{"compound": "a-In–Ga–Zn–O with cation ratio In:Ga:Zn = 4:2:3", "system": "In atom (neighbours O at 2.06, 2.07, 2.11, 2.11 and 2.45 Å; nearest metal Zn at 3.19 Å; 5.25 Å from the defect) at an O vacancy holding one H (charge 0; as H on metal; the missing O was bonded to 3 In and 1 Zn; nearest metals In at 1.9 Å, In at 2.4 Å, Zn at 2.5 Å, In at 2.6 Å and Zn at 3.6 Å)", "method": "LAK on r2SCAN geometries", "remark": "not checked against measurements; a learned potential made the glass; it may ionize in a larger cell; the isotropic part lacks core polarization; this form is never the stable one in HSE06", "isotropic ¹¹⁵In hyperfine coupling [MHz]": 154, "principal ¹¹⁵In hyperfine value (smallest in size) [MHz]": 151, "principal ¹¹⁵In hyperfine value (middle in size) [MHz]": 152, "principal ¹¹⁵In hyperfine value (largest in size) [MHz]": 160}
{"compound": "a-InGaZnO4 at a low density of 5.53 g/cm³", "system": "In atom (neighbours O at 2.08, 2.10 and 2.24 Å; H at 1.68 Å; nearest metal In at 3.37 Å; 1.68 Å from the defect) at an O vacancy with one H 2.4 Å away (charge 0; as H on metal; the missing O was bonded to 2 In and 1 Zn; the metals nearest to the vacant site are In at 1.9 Å, In at 2.3 Å, Zn at 2.4 Å, In at 3.2 Å and Zn at 3.3 Å)", "method": "r²SCAN", "remark": "not checked against measurements; a learned potential made the glass; this method's Ga and In couplings were 30 to 70% too small in two measured radicals; the isotropic part lacks core polarization; this form is never the stable one in HSE06", "isotropic ¹¹⁵In hyperfine coupling [MHz]": -176, "principal ¹¹⁵In hyperfine value (smallest in size) [MHz]": -164, "principal ¹¹⁵In hyperfine value (middle in size) [MHz]": -180, "principal ¹¹⁵In hyperfine value (largest in size) [MHz]": -185}
{"compound": "a-In–Ga–Zn–O with cation ratio In:Ga:Zn = 2:1:1", "system": "In atom (neighbours O at 2.13, 2.13, 2.21, 2.22, 2.28 and 2.30 Å; nearest metal Zn at 2.87 Å; 4.97 Å from the defect) at an O vacancy with one H 2.0 Å away (charge 0; as H on metal; the missing O was bonded to 1 In, 1 Ga and 1 Zn; the metals nearest to the vacant site are Ga at 1.7 Å, In at 2.3 Å, Zn at 2.6 Å, Zn at 2.9 Å and Ga at 3.4 Å)", "method": "HSE06 on r2SCAN geometries", "remark": "not checked against measurements; a learned potential made the glass; this method's Ga and In couplings were 30 to 70% too small in two measured radicals; the isotropic part lacks core polarization; this form is never the stable one in HSE06", "isotropic ¹¹⁵In hyperfine coupling [MHz]": 79.4, "principal ¹¹⁵In hyperfine value (smallest in size) [MHz]": 76.6, "principal ¹¹⁵In hyperfine value (middle in size) [MHz]": 77.0, "principal ¹¹⁵In hyperfine value (largest in size) [MHz]": 84.5}
{"compound": "a-In–Ga–Zn–O with cation ratio In:Ga:Zn = 5:1:3", "system": "In atom (neighbours O at 2.10, 2.10, 2.11, 2.16 and 2.45 Å; nearest metal In at 3.09 Å; 4.9 Å from the defect) at an O vacancy holding one H (charge 0; as H on metal; the missing O was bonded to 1 Ga and 2 Zn; nearest metals Zn at 1.6 Å, Zn at 2.0 Å, Ga at 2.3 Å, In at 3.1 Å and Ga at 3.4 Å)", "method": "HSE06 on r2SCAN geometries", "remark": "not checked against measurements; a learned potential made the glass; it may ionize in a larger cell; this method's Ga and In couplings were 30 to 70% too small in two measured radicals; the isotropic part lacks core polarization; this form is never the stable one in HSE06", "isotropic ¹¹⁵In hyperfine coupling [MHz]": 208, "principal ¹¹⁵In hyperfine value (smallest in size) [MHz]": 198, "principal ¹¹⁵In hyperfine value (middle in size) [MHz]": 200, "principal ¹¹⁵In hyperfine value (largest in size) [MHz]": 225}
{"compound": "amorphous In-Zn mixed oxide with a molar In-to-Zn ratio of 5:1", "system": "In atom (neighbours O at 2.02, 2.14, 2.21, 2.22, 2.37 and 2.51 Å; nearest metal In at 3.25 Å; 4.41 Å from the defect) at an O vacancy with one H 2.5 Å away (charge 0; as H on metal; the missing O was bonded to 3 In and 1 Zn; the metals nearest to the vacant site are In at 2.0 Å, In at 2.4 Å, In at 2.5 Å, In at 2.5 Å and Zn at 3.7 Å)", "method": "LAK on r2SCAN geometries", "remark": "not checked against measurements; a learned potential made the glass; it may ionize in a larger cell; the isotropic part lacks core polarization; this form is never the stable one in HSE06", "isotropic ¹¹⁵In hyperfine coupling [MHz]": 51.4, "principal ¹¹⁵In hyperfine value (smallest in size) [MHz]": 49.2, "principal ¹¹⁵In hyperfine value (middle in size) [MHz]": 49.7, "principal ¹¹⁵In hyperfine value (largest in size) [MHz]": 55.4}
{"compound": "amorphous In-Ga mixed oxide with a molar In-to-Ga ratio of 3:1", "system": "In atom (neighbours O at 2.17, 2.24, 2.24, 2.24 and 2.31 Å; nearest metal Ga at 2.96 Å; 1.95 Å from the defect) with the most spin in its sphere at an O vacancy with one H 3.2 Å away (charge 0; as H on metal; the missing O was bonded to 4 In; the metals nearest to the vacant site are In at 1.9 Å, In at 2.0 Å, In at 2.4 Å, In at 3.8 Å and In at 3.8 Å)", "method": "LAK on r2SCAN geometries", "remark": "not checked against measurements; a learned potential made the glass; it may ionize in a larger cell; the isotropic part lacks core polarization; this form is never the stable one in HSE06", "isotropic ¹¹⁵In hyperfine coupling [MHz]": 4155, "principal ¹¹⁵In hyperfine value (smallest in size) [MHz]": 4080, "principal ¹¹⁵In hyperfine value (middle in size) [MHz]": 4082, "principal ¹¹⁵In hyperfine value (largest in size) [MHz]": 4302}
{"compound": "amorphous In-Ga-Zn oxide (In:Ga:Zn = 5:1:6)", "system": "In atom (neighbours O at 2.08, 2.10, 2.18 and 2.35 Å; H at 1.78 Å; nearest metal Zn at 3.07 Å; 1.78 Å from the defect) at an O vacancy with one H 2.7 Å away (charge 0; as H on metal; the missing O was bonded to 2 In and 2 Zn; the metals nearest to the vacant site are In at 2.0 Å, Zn at 2.0 Å, In at 2.2 Å, Zn at 2.7 Å and Ga at 3.6 Å)", "method": "HSE06 on r2SCAN geometries", "remark": "not checked against measurements; a learned potential made the glass; this method's Ga and In couplings were 30 to 70% too small in two measured radicals; the isotropic part lacks core polarization; this form is never the stable one in HSE06", "isotropic ¹¹⁵In hyperfine coupling [MHz]": -104, "principal ¹¹⁵In hyperfine value (smallest in size) [MHz]": -84.0, "principal ¹¹⁵In hyperfine value (middle in size) [MHz]": -111, "principal ¹¹⁵In hyperfine value (largest in size) [MHz]": -116}
{"compound": "a-In–Ga–Zn–O with cation ratio In:Ga:Zn = 1:1:2", "system": "In atom (neighbours O at 2.10, 2.11, 2.12, 2.14 and 2.36 Å; nearest metal Ga at 3.22 Å; 4.22 Å from the defect) at an O vacancy with one H 3.6 Å away (charge 0; as H on metal; the missing O was bonded to 1 In, 1 Ga and 2 Zn; the metals nearest to the vacant site are In at 2.0 Å, In at 2.0 Å, Zn at 2.1 Å, Ga at 2.6 Å and Zn at 3.3 Å)", "method": "HSE06 on r2SCAN geometries", "remark": "not checked against measurements; a learned potential made the glass; it may ionize in a larger cell; this method's Ga and In couplings were 30 to 70% too small in two measured radicals; the isotropic part lacks core polarization; this form is never the stable one in HSE06", "isotropic ¹¹⁵In hyperfine coupling [MHz]": 156, "principal ¹¹⁵In hyperfine value (smallest in size) [MHz]": 154, "principal ¹¹⁵In hyperfine value (middle in size) [MHz]": 154, "principal ¹¹⁵In hyperfine value (largest in size) [MHz]": 160}